Computed values

SiGe7 (space group P-4m2), ε_[001] = -1.5%, uniaxial; M06; calculated smallest direct gap: 1.163 eV
Co3Cu5 (space group P4mm); PBEsol+SOC; D(E) averaged from about 0.2 eV below to about 0.2 eV above E_F: 0.763 states/eV per atom; maximum spin magnetic moment on a single atom: 1.585 Bohr magnetons; magnitude of the largest atomic orbital magnetic moment: 0.080 Bohr magnetons